LuCuAsO (P4/nmm, no. 129) by r2SCAN -> mass density 8.69 g/cm3, energy above the lowest-energy combination of other phases 49 meV/atom, energy of cohesion 5.33 eV per atom, N(E_F) 0.35 per eV per atom
Sr7Pb3N2 (Pmna, no. 53) by r2SCAN -> mass density 5.88 g/cm3, energy above the lowest-energy combination of other phases -33 meV/atom, energy of cohesion 3.34 eV per atom, N(E_F) 0.39 per eV per atom